Simulation summary

Within GGA-PBEsol, AuHf3N in Pm-3m, no. 221 is found to have a density of states within about 0.4 eV of the Fermi level of 0.548 states/eV per atom.

Within r2SCAN+SOC, Sb substituting for Sn in In7Sn2 in P-31m (1 in 6) (remark: doubtful: it includes the strain energy of another functional's geometry) is found to have a substitution energy of 0.12 eV.

A neutral Ni vacancy (site 3 of 3) in Ni5ZnAl2 in Cmmm (32-atom cell) was studied in r2SCAN+rVV10, where its density of states within about 0.4 eV of the Fermi level equals 0.439 states/eV per atom.

The (100) face of Au3Zr in Pmmn, no. 59 (12.0 Å film) was studied in EAM (force field), where its surface energy equals 0.99 J/m2.

Within HSE06, RuMgO3 in P6_322, no. 182 is found to have a volume of 10.8 Å³/atom.

Within WC, a Br dopant on an O site (Br(O)) (2-fold site) in wolframite-type VInO4 (1 in 16) (remark: doubtful: it includes the strain energy of another functional's geometry) is found to have a substitution energy of 2.90 eV.

Within r2SCAN+rVV10, BaSr3Rh4Co4Sn8 in I4mm is found to have a density of states within about 0.4 eV of the Fermi level of 0.727 states/eV per atom and an energy of mixing from BaRhCoSn2 and SrRhCoSn2 in the P4/nmm structure of 1.726 meV/atom.

Bi2AlSe4 in Pbam, no. 55 was studied in GGA-PBEsol, where its density of states within about 0.4 eV of the Fermi level equals 0.364 states/eV per atom.

Within HSE06, the (110) face of ordered In0.5Ga0.5Bi in C2/m, no. 12 (4.3 Å film) (remark: doubtful) is found to have a work function of 3.97 eV.

Within r²SCAN, a neutral O monovacancy (VO) in PtBa4O6 in R-3c, no. 167 (44-atom cell, from the pure elements) is found to have a formation energy of 2.97 eV.

Within MACE-MPA-0 (machine-learned potential), Ga2ScY3Se6 in Cm, no. 8 is found to have a shear modulus (Hill average) of 27.80 GPa, a Young's modulus (Hill average) of 71.12 GPa, a highest zone-centre vibration of the computed cell of 172.8 cm⁻¹, an energy of mixing from YScSe2 and YGaSe2 in the R3m structure of 11.98 meV/atom, a Poisson's ratio (Hill average) of 0.279 and a longitudinal speed of sound in a polycrystal of 4.173 km/s.

The (010) face of Al6WNb in C2/m, no. 12 (7.7 Å film) was studied in r²SCAN, where its surface energy equals 1.94 J/m2.

Within PBEsol+D3, Si substituting for N (site 1 of 3) in Ga3AlN3P in Pm (1 in 12) (remark: doubtful: the moment doesn't fit the electron count, so bands are partly filled on this k-mesh) is found to have a calculated gap between filled and empty levels of 0.000 eV.

A neutral Si monovacancy (VSi) in Cr3Zr2Si in P6_3/mmc, no. 194 (36-atom cell, from the pure elements) was studied in SevenNet-0 (machine-learned potential), where its formation energy equals 4.24 eV.

Ge7Si5 in Pm, no. 6 was studied in HSE06, where its calculated widest gap near the Fermi level equals 0.993 eV and its calculated gap between filled and empty levels equals 0.993 eV.

A neutral In monovacancy (VIn) (site 3 of 4) in In7As5Sb2 in I-4m2, no. 119 (28-atom cell, from the pure elements) was studied in HSE06 (remark: doubtful: it includes the strain energy of another functional's geometry), where its formation energy equals 2.90 eV.

Within HSE06, the (110) surface of NbCr in Pm-3m (6.5 Å film) is found to have a density of states within about 0.2 eV of the Fermi level of 0.541 states/eV per atom, a spin polarisation near the Fermi level of -44.41 % and a largest spin moment on one atom of 3.199 μB.

An atomically thin sheet of ordered In0.25Ga0.75Se in P2/m, no. 10 (2 layers) was studied in PET-MAD-S 1.6+D3(BJ) (machine-learned potential), where its cleavage energy equals 0.31 J/m2.

TiZrHfSiO8 in I-4, no. 82 was studied in r²SCAN, where its mean electron effective mass equals 2.46 m_e.

Within GGA-PBEsol, Ti substituting for In in Y2ScInN4 in Pmm2 (1 in 4) is found to have a calculated widest gap near the Fermi level of 0.502 eV and a calculated gap between filled and empty levels of 0.000 eV.

Neutral interstitial Ga (Ga(i)) in Ga7Ag in Fm-3m, no. 225 (32-atom cell, Ag-rich) was studied in PET-OMat-S (machine-learned potential) (remark: doubtful: the cell, or its vacuum, may be too small for this result), where its formation energy equals 0.26 eV.

ordered Ge2Sn0.5Si0.5N4 in R3m, no. 160 was studied in GGA-PBEsol, where its density equals 6.383 g/cm³, its mean distance to the nearest neighbour equals 1.901 Å, its lattice constant a equals 5.853 Å, its lattice constant c equals 14.45 Å, its mean distance from Si to its 4 nearest neighbours equals 1.826 Å and its mean distance from Sn to its 4 nearest neighbours equals 2.102 Å.

Within DD-r2SCANH, a B dopant on a C site (BC) (site 2 of 4) in NaC4N3 in P-1, no. 2 (3.12% B) is found to have a calculated widest gap near the Fermi level of 3.689 eV, a calculated gap between filled and empty levels of 3.527 eV, a net spin moment of the cell of 1 μB and a largest spin moment on one atom of 0.445 μB.

Within SevenNet-0 (machine-learned potential), Mn4GeS8 in F-43m is found to have a bulk modulus of 50 GPa.